DFT results

PBE+U predicts that SrNi3Si4O12 [C2] has an a of 9.882 Å, a b lattice parameter of 9.111 Å, a cell length c of 5.291 Å and a conventional unit cell angle β of 107.0 °. PBEsol predicts that Zr3Ta5C8 [R-3m] (-0.8% [0001] uniaxial strain) has an a of 3.200 Å, a cell length c of 62.31 Å, a density of 11.49 g/cc, a ⟨d_NN⟩ of 2.242 Å, a minimum distance from Ta to its nearest neighbors of 2.227 Å and a maximum first-shell bond length around tantalum of 2.233 Å. PBE predicts that Ge3Si3N8 [P-6] has an a of 7.891 Å, a cell length c of 3.017 Å, a density of 4.228 g/cc and a ⟨d_NN⟩ of 1.776 Å. PBE+D3(BJ) predicts that Ta2WS6 [Cm] (-2% biaxial strain in the (001) plane) has an a of 5.527 Å, a b lattice parameter of 9.574 Å, a cell length c of 6.236 Å, a density of 7.776 g/cc, a ⟨d_NN⟩ of 2.416 Å and a minimum distance from S to its nearest neighbors of 2.408 Å.